DFT results

r²SCAN+rVV10 gives the etch step O2(g) → 2 O (each on 3 Ru) (O2 breaking its O-O bond) on bare Ru(0001) (1.01 nm² cell) (remark: not checked against measurements; no saddle was found) an E$_a$ from the initial state of the path of 0.00 eV. r²SCAN+rVV10//rev-vdW-DF2 gives Ni(PF3)4 adsorbed on Ni-terminated δ-Ni2Si(100) (axes b < a < c) (remark: the same calculation in rev-vdW-DF2 missed its lab check; some starts fell apart, so it may be short-lived) a binding energy to the surface (negative if bound) of -0.83 eV and a formation energy relative to Ni(s), HF(g), PH$_3$(g) and H$_2$(g) of -9.06 eV. HSE06 gives a C$_\text{O}$-Mg$_\text{Si}$ pair in alpha-quartz SiO$_2$ (P3$_2$21) (charge -1, spin 1/2, about C1 symmetry, nucleus: Mg with 3 O at 1.85 to 2.41 Å and 1 C at 2.06 Å, part of the defect, 2.06 Å from the atom with the most spin) (remark: the isotropic part lacks core polarization) a principal value of A(²⁵Mg) with the lowest magnitude of 7.79 MHz, a magnesium-25 hyperfine interaction along the principal axis of second-strongest coupling of 8.45 MHz and a ²⁵Mg principal hyperfine coupling constant of largest magnitude of 9.08 MHz. PBEsol on r²SCAN+rVV10 geometries gives Sc(Zr) substitutional point defect at the 180° domain wall with (010) wall plane in FE orthorhombic Pca2_1 ZrO$_2$ (tetragonal order parameter of equal sign on both sides, polar layers in registry, charge q = -1, defect at (0, 0, 0) referred to the nonpolar parent cell, 54 Å² of wall per defect) (remark: not checked against measurements; uncorrected for its images' field, which can attract the wall) an absolute domain-to-domain energy difference of the defect of 0.000 eV. r2SCAN predicts that ZrB2 (P6/mmm) (AlB2-type structure, in shear on (10-10) along [-12-10], other stresses relaxed) has a shear stress based on instantaneous area at a shear strain γ of 1.4% of 3.64 GPa, a shear stress based on instantaneous area at a shear strain γ of 3.5% of 9.07 GPa, a shear stress based on instantaneous area at a shear strain γ of 7% of 17.9 GPa, a shear stress based on instantaneous area at a shear strain γ of 10.5% of 26.0 GPa, a shear stress based on instantaneous area at a shear strain γ of 14% of 32.7 GPa and a shear stress based on instantaneous area at a shear strain γ of 17.5% of 36.0 GPa. HSE06 predicts that Mo on Hf's site in monoclinic HfO2 (P21/c) (net spin 2 μB at charge -2 and 1 μB at charge -3) (remark: one charge is never the lowest (negative U); the host also self-traps holes; such energies were too low in their lab check) has a vertical transition energy for radiative hole capture, initial charge state -3 of 4.27 eV. rev-vdW-DF2 predicts that the surface reaction HfNCl$_3$_ads → HfNCl$_2$_ads + Cl_ads on HfN(100), Hf/N termination (remark: the program warned about an electronic state) has a stretched Hf-Cl bond length in the TS geometry (bond breaking) of 4.16 Å, a ν‡ (magnitude of the imaginary frequency, fixed slab) of 21 cm-1, a Q$_{ads}$^TS (Bader, net) of -1.57 e and a zero-point energy correction to the forward activation energy of -0.01 eV. r²SCAN+rVV10 predicts that the etch step CH3Cl(g) → CH3 (on 1 Pd) + Cl (on 3 Pd) (CH3Cl breaking its C-Cl bond) on bare Pd(111) surface (surface unit cell of 1.05 nm²) (remark: r2SCAN+rVV10's magnetism here may be an artefact) has a Bader charge of the reacting Pd atom at the transition state of 0.07 e, a Bader charge of the reacting C atom at the transition state of -0.05 e and a Bader charge of the reacting Cl atom at the transition state of -0.37 e. ωB97X-D3(BJ) predicts that the product complex of the gas-phase ligand exchange TiF4 + Zn(C2H5)2 → Ti(C2H5)F3 + Zn(C2H5)F (singlet) has a Zn–F separation for the bond created by the reaction of 1.94 Å and a Zn–F Mayer BO (bond made in the reaction) of 0.37. r2SCAN predicts that an O atom (bonded to 3 In; 3.19 Å from the defect) at an O vacancy holding two H (charge 0; as two H on metals; the missing O was bonded to 4 In; nearest metals In at 2.1 Å, In at 2.4 Å, In at 2.7 Å, In at 2.8 Å and In at 3.5 Å) in a-In$_2$O$_3$ (remark: not checked against measurements; a learned potential made the glass; includes a lasting rearrangement of the glass; with the core hole its sign may differ) has a ΔE$_B$(O 1s, initial state) with respect to the pristine-film O average of 0.11 eV and an initial-state O 1s core-level shift (CLS) from the same atom's binding energy in the pristine structure of 0.12 eV. r²SCAN+rVV10//rev-vdW-DF2 predicts that cyclo[CH(O)CHCH$_2$CHCHCH]* + O* → cyclo[CCH(O)CHCH$_2$CHCH]* + OH* on Ir(211) (remark: not checked against measurements) has a surface reaction energy ΔE, each adsorbate in its own cell of 0.20 eV. HSE06 on r²SCAN geometries gives an O atom (bonded to 2 In and 2 Zn; 3.16 Å from the defect) at an O vacancy holding one H (charge +1; as H on metal; the missing O was bonded to 1 In, 1 Ga and 1 Zn; nearest metals Ga at 1.6 Å, In at 2.1 Å, Zn at 2.4 Å, Zn at 3.2 Å and Zn at 3.3 Å) in amorphous 1:1:2 indium-gallium-zinc oxide (remark: such values missed their lab check; a learned potential made the glass) a ¹⁷O quadrupole coupling constant (C_Q) of 2.43 MHz. scalar-relativistic LDA gives an isolated pair of neutral He and Y atoms (lowest electronic state found, relative to the separate atoms) (remark: not checked against measurements) an interatomic potential at 0.07 Å of 9326.3 eV, an interatomic potential at 0.1 Å of 5460.2 eV, an interatomic potential at 0.125 Å of 3791.1 eV, an interatomic potential at 0.15 Å of 2749.4 eV, an interatomic potential at 0.2 Å of 1590.2 eV and an interatomic potential at 0.25 Å of 1018.7 eV. r²SCAN+rVV10//rev-vdW-DF2 predicts that the reaction Rh(CH3C(O)CHC(CH2)O)(acac)2* → Rh(acac)2* + CH3C(O)CHC(CH2)O* on Rh(111) (acac: acetylacetonate) (remark: the same calculation in rev-vdW-DF2 missed its lab check; the slab's lower magnetic state isn't used) has a transition-state energy relative to the adsorbed reactant of 1.09 eV. r²SCAN+rVV10//rev-vdW-DF2 gives the (213) surface of Al3Ti (I4/mmm) (outer planes as cut: Al/Al/Ti/Al at depths of 0.0/0.4/0.7/1.1 Å, axes: 3.8 × 3.8 × 8.6 Å) (remark: not checked against measurements) a surface energy γ (at mid-range chemical potentials) of 1.89 J m-2. a collision-limit estimate on r²SCAN-D4//PBE0-D3(BJ) predicts that the gas-phase reaction Ge(acac)2 → Ge(acac) + acac (acac: acetylacetonato) (remark: not checked against measurements) has an upper limit of log10 k∞ (k∞ in s⁻¹) at 200 °C of -16.4, an upper limit of log10 k∞ (k∞ in s⁻¹) at 300 °C of -9.9 and an upper limit of log10 k∞ (k∞ in s⁻¹) at 400 °C of -5.4. RPBE//rev-vdW-DF2 predicts that the AlHF$_2$/W(110) adsorption system (remark: the same calculation in rev-vdW-DF2 missed its lab check on binding energies) has a ΔG of adsorption at 200 °C and a pressure of 10 Pa, harmonic adsorbate model of -0.68 eV, a ΔG of adsorption at 300 °C and a pressure of 10 Pa, harmonic adsorbate model of -0.43 eV and a ΔG of adsorption at 400 °C and a pressure of 10 Pa, harmonic adsorbate model of -0.18 eV. r²SCAN with semicore states gives a Zn atom (bonded to 4 O at 1.89 to 2.03 Å) in non-crystalline In-Zn oxide of metal composition In:Zn = 1:3 (no defects, quench #4) (remark: such values missed their lab check; a learned potential made the glass) a C_Q(⁶⁷Zn) of -17.9 MHz. HSE06 predicts that polar orthorhombic (Pca21) ZrO2 with Dy on 12.5% of the cation sites and compensating vacancies on 3.12% of the O sites (stress-free, one quasi-random Zr28Dy4O62 cell, single domain, axis 1 the long one and 3 along the polarization as counted from fluorite) (remark: not checked against measurements; a more distorted form of the stress-free polar phase is lower) has a piezoelectric stress constant e33 of -0.79 C/m², a piezoelectric stress constant e31 of -0.75 C/m², a piezoelectric stress constant e32 of -1.11 C/m², a piezoelectric stress constant e15 of -0.05 C/m² and a piezoelectric stress constant e24 of 0.70 C/m². ωB97M-V//ωB97X-D3(BJ) predicts that the gas-phase ion-pair formation e⁻ + SiMe2(iPr) → SiMe2⁻ + iPr⁺ + e⁻ (remark: not checked against measurements) has a thermodynamic threshold energy at 0 K of 9.14 eV. r²SCAN on HSE06 geometries gives a vacancy of O in ZrSiO4 (I41/amd) (charge -1, spin 1/2, about Cs symmetry, nucleus: O with 1 Si at 1.63 Å and 2 Zr at 2.14 to 2.26 Å, 3.98 Å from the atom with the most spin, mean of 2 alike) (remark: the sign means little, as η is near 1) a ¹⁷O quadrupole coupling constant of -2.51 MHz. ωB97X-D3(BJ) gives the product complex of the gas-phase protolysis Rh(acac)(cod) + HCl → Rh(cod)Cl + Hacac (singlet; Hacac: acetylacetone (enol), acac: acetylacetonate, cod: 1,5-cyclooctadiene) a H–O separation for the bond created by the reaction of 1.00 Å and a H–O Mayer BO (bond made in the reaction) of 0.90. r²SCAN+rVV10//rev-vdW-DF2 gives CCHCHCC* dissociation to CHCHCC* + C* on β-Mo$_2$N(001) (Mo/N termination) (remark: not checked against measurements) a surface reaction energy ΔE, each adsorbate in its own cell of -0.61 eV. scalar-relativistic r²SCAN gives the Cr + Hf system (two neutral atoms in free space) (lab energies for Cr on stationary Hf, classical scattering off the repulsive wall of the lowest electronic state found) (remark: not checked against measurements) a nuclear contribution to the stopping cross section at 129 eV of 172 eV Å², a nuclear contribution to the stopping cross section at 387 eV of 341 eV Å², a nuclear contribution to the stopping cross section at 1291 eV of 666 eV Å² and a nuclear contribution to the stopping cross section at 3874 eV of 1090 eV Å².